## HgO4Pu (P2_1/c)
r2SCAN results
nearest neighbours (Pu–O): 1.86 Å
nearest neighbours (Hg–O): 2.01 Å

## Al3Ga2PtSc3 (P-62m)
r2SCAN results
nearest neighbours (Ga–Al): 2.59 Å
nearest neighbours (Pt–Al): 2.61 Å
nearest neighbours (Sc–Pt): 2.82 Å

## Ag2In4Ga (C2/m)
r2SCAN results
nearest neighbours (Ag–Ga): 2.79 Å
nearest neighbours (In–Ga): 2.86 Å
nearest neighbours (Ag–In): 2.87 Å

## Ca6Fe7O24V3 (I-43d)
r²SCAN+U results
nearest neighbours (V–O): 1.72 Å
nearest neighbours (Fe–O): 1.87 Å
nearest neighbours (Ca–O): 2.36 Å

## B2Cu2O6Zn (P2_1/c)
r2SCAN results
nearest neighbours (B–O): 1.33 Å
nearest neighbours (Cu–O): 1.87 Å
nearest neighbours (Zn–O): 2.03 Å

## SrMg2Au4Al (R-3m)
r2SCAN results
nearest neighbours (Au–Al): 2.66 Å
nearest neighbours (Mg–Au): 2.70 Å
nearest neighbours (Sr–Au): 3.30 Å

## Rh2Sb2Sc (Pmmn)
r2SCAN results
nearest neighbours (Sc–Rh): 2.61 Å
nearest neighbours (Rh–Sb): 2.69 Å

## Ca4O9Ta2 (Pbcn)
r2SCAN results
nearest neighbours (Ta–O): 1.87 Å
nearest neighbours (Ca–O): 2.22 Å

## Cs3SrPb2F9 (P-3m1)
r2SCAN results
nearest neighbours (Sr–F): 2.38 Å
nearest neighbours (Pb–F): 2.42 Å
nearest neighbours (Cs–F): 3.37 Å

## PdSiSm (Pnma)
r2SCAN results
nearest neighbours (Pd–Si): 2.53 Å
nearest neighbours (Sm–Pd): 3.03 Å

## ordered Sr0.5Ca0.5Ni (Amm2)
r2SCAN results
nearest neighbours (Ni–Ni): 2.25 Å
nearest neighbours (Ca–Ni): 2.84 Å
nearest neighbours (Sr–Ni): 3.02 Å

## PbFCl-type BrCaF
r²SCAN+rVV10 results
nearest neighbours (Ca–F): 2.33 Å
nearest neighbours (Ca–Br): 3.04 Å

## FrAs4O6I (P6/mmm)
r²SCAN+rVV10 results
nearest neighbours (As–O): 1.81 Å
nearest neighbours (Fr–O): 3.33 Å
nearest neighbours (As–I): 3.63 Å

## RbCeGaS4 (P21/m)
r²SCAN+rVV10 results
nearest neighbours (Ga–S): 2.23 Å
nearest neighbours (Ce–S): 2.72 Å
nearest neighbours (Rb–S): 3.21 Å

## AsO5P (C2/c)
r2SCAN results
nearest neighbours (P–O): 1.53 Å
nearest neighbours (As–O): 1.77 Å

## HoInNi (P-62m)
r2SCAN results
nearest neighbours (Ni–In): 2.65 Å
nearest neighbours (Ho–Ni): 2.91 Å

## C16H12CdCl2N4O2 (C2/c)
r²SCAN+rVV10 results
nearest neighbours (Cd–Cl): 2.59 Å

## C14H15NO7 (P2_1)
r²SCAN+rVV10 results
nearest neighbours (H–O): 0.97 Å
nearest neighbours (C–H): 1.08 Å
nearest neighbours (C–N): 1.29 Å
nearest neighbours (C–O): 1.35 Å
nearest neighbours (C–C): 1.37 Å

## B4IrY (Cmmm)
r2SCAN results
nearest neighbours (B–B): 1.71 Å
nearest neighbours (Ir–B): 2.25 Å
nearest neighbours (Y–B): 2.63 Å

## CuHPO3·2H2O (P2_12_12_1)
r2SCAN results
nearest neighbours (H–O): 0.97 Å
nearest neighbours (H–P): 1.39 Å
nearest neighbours (P–O): 1.53 Å
nearest neighbours (Cu–O): 1.94 Å

## Ca2LaLiSe4 (P2/m)
r²SCAN+rVV10 results
nearest neighbours (Li–Se): 2.89 Å
nearest neighbours (Ca–Se): 2.91 Å
nearest neighbours (La–Se): 2.95 Å

## CuF6GeLi (P-31c)
r2SCAN results
nearest neighbours (Ge–F): 1.81 Å
nearest neighbours (Li–F): 2.01 Å
nearest neighbours (Cu–F): 2.24 Å

## Fe3SiV2 (P6_3/mmc)
r2SCAN results
nearest neighbours (Fe–Fe): 2.27 Å
nearest neighbours (Fe–Si): 2.37 Å
nearest neighbours (V–Fe): 2.73 Å

## AuGa2Pd (P2_1/m)
r2SCAN results
nearest neighbours (Pd–Ga): 2.60 Å
nearest neighbours (Au–Ga): 2.64 Å

## Cl9Cu2FeK3 (P-3m1)
r²SCAN+U results
nearest neighbours (Cu–Cl): 2.37 Å
nearest neighbours (Fe–Cl): 2.40 Å
nearest neighbours (K–Cl): 3.37 Å

## La3SiSb (Cmmm)
r²SCAN+rVV10 results
nearest neighbours (La–Si): 3.08 Å
nearest neighbours (La–Sb): 3.22 Å

## CuHf4Pd (Cmmm)
r2SCAN results
nearest neighbours (Hf–Cu): 2.86 Å
nearest neighbours (Hf–Pd): 2.86 Å

## FNbO2 (P2_12_12_1)
r2SCAN results
nearest neighbours (Nb–O): 1.84 Å
nearest neighbours (Nb–F): 2.11 Å

## TaMoC (P3m1)
r2SCAN results
nearest neighbours (Mo–C): 2.13 Å
nearest neighbours (Ta–C): 2.17 Å

## C12H4F6 (C2/c)
r²SCAN+rVV10 results
nearest neighbours (C–H): 1.08 Å
nearest neighbours (C–F): 1.34 Å
nearest neighbours (C–C): 1.38 Å

## Cs2F7Np2O4P (P2_1/c)
r²SCAN+U results
nearest neighbours (P–O): 1.54 Å
nearest neighbours (Np–F): 2.16 Å
nearest neighbours (Cs–F): 2.84 Å

## CHfTeZr (P6_3mc)
r2SCAN results
nearest neighbours (Hf–C): 2.33 Å
nearest neighbours (Zr–C): 2.38 Å
nearest neighbours (Hf–Te): 2.94 Å